Computed values

Q: What does LAK on r2SCAN geometries give for a Ga atom (bonded to 4 O; 2.35 Å from the defect) at interstitial H (charge +1; as a hydroxyl; nearest metals Zn at 2.2 Å, Ga at 2.4 Å, Zn at 2.4 Å, In at 2.6 Å and In at 2.8 Å) in a-InGaZnO (In:Ga:Zn = 2:1:1) (remark: such values missed their lab check; a learned potential made the glass)?
A: The quadrupole coupling C_Q of ⁷¹Ga is 16.7 MHz.

Q: What does r²SCAN give for an O atom (bonded to 4 In; 3.68 Å from the defect) at interstitial H (charge -1; as a hydroxyl; nearest metals Zn at 2.3 Å, Zn at 2.4 Å, Zn at 2.5 Å, In at 2.8 Å and Zn at 3.0 Å) in amorphous In-Zn oxide (In:Zn = 1:2) (remark: such values missed their lab check; a learned potential made the glass; metals trap two of the electrons, and in HSE06 such forms are almost never as stable as charge +1)?
A: The quadrupole coupling C_Q of ¹⁷O is 4.59 MHz and the field-gradient asymmetry η is 0.30.